Simulation summary

With r2SCAN+rVV10, we obtain for CeNdO₂Br₂ (P4mm, #99) a site moments without the 4f moments of Nd (Ce) of 0.93 μB.